1. Cs3NaSe4 (Immm): PBEsol+D3(BJ) (remark: doubtful: the gap is so narrow that the bands may be inverted) hole effective mass (harmonic mean over directions) 0.915 m₀
2. GeSb4Se7 (P-3m1, trigonal), +0.5% uniaxial strain along [1-100]: r2SCAN+rVV10 strain energy 0.148 meV/atom, σ (uniaxial, tension positive) 0.379 GPa
3. Cs2Cu2ZrTe4 (P1): DFT (PBEsol) (remark: doubtful: the gap is so narrow that the bands may be inverted) hole effective mass (harmonic mean over directions) 0.485 m₀
4. IrRuZnGa (F-43m): RPA@r2SCAN (remark: doubtful: it includes the strain energy of another functional's geometry) enthalpy of formation -0.27 eV atom⁻¹
5. ordered Sb3Te0.5Se1.5 (Pm, monoclinic), +3.6% biaxial strain in the (100) plane: WC DOS near E_F (about ±0.2 eV) 0.399 states/eV per atom
6. Pb4SO3 (P-43m, cubic), on the lattice of Ba4SO3: DFT (PBEsol) (remark: doubtful: the gap is so narrow that the bands may be crossed or inverted) computed electronic band gap 0.06 eV
7. MgFe2MnN (P4/mmm, tetragonal), +1% biaxial strain in the (001) plane: hybrid DFT (HSE06) DOS near E_F (about ±0.2 eV) 0.265 states/eV per atom, spin polarization near the Fermi level -76.22 %, maximum atom-resolved spin moment 3.119 μB
8. HfCdSi2O7 (C2, monoclinic): DFT (PBEsol) enthalpy of formation -2.70 eV atom⁻¹
9. Rh3Al3Si (R-3m): DFT (r2SCAN) DOS near E_F (about ±0.2 eV) 0.512 states/eV per atom, polycrystalline shear modulus in the Voigt-Reuss-Hill approximation 70.90 GPa, Hill-averaged Young's modulus 188.7 GPa, C11 310.9 GPa, C12 147.8 GPa, C13 112.1 GPa
10. Ga3PdCa3Ge2 (P-62m, hexagonal), +3% biaxial strain in the (0001) plane, other dimensions held: PET-OMAD-S (machine-learned potential) strain energy 14.63 meV/atom, mean in-plane stress σ_∥ (positive = tensile) 3.620 GPa
11. CdK2Ge (Cmcm, orthorhombic): DFT (LDA) enthalpy of formation -0.20 eV atom⁻¹
12. Sb4Te3 (R-3m, rhombohedral): DFT (PBEsol) atomic volume 31.0 Å3/atom
13. MgPb2Se3 (Immm, orthorhombic), +1% biaxial strain in the (001) plane: hybrid DFT (HSE06) electron effective mass 0.21 m₀
14. CoNi3Si8 (Cmmm), +2.25% biaxial strain in the (010) plane, other dimensions held: DFT (r2SCAN) nearest-neighbor distance averaged over all atoms 2.332 angstrom, shortest bond length from Co to its first coordination sphere 2.318 angstrom, longest Co–X distance (X = first-shell neighbor) 2.333 angstrom
15. InHg2CsTe4 (I222, orthorhombic): DFT (PBEsol) lowest optical-branch frequency at the BZ center (negative for an imaginary mode) 15.41 cm⁻¹
16. V2TeSe6 (P-31m, trigonal), on the lattice of Sn2TeSe6: PBEsol+DMFT largest screened d-shell local moment in the paramagnetic phase 1.473 μB, largest instantaneous d-electron local moment 2.152 μB, quasiparticle mass enhancement 2.651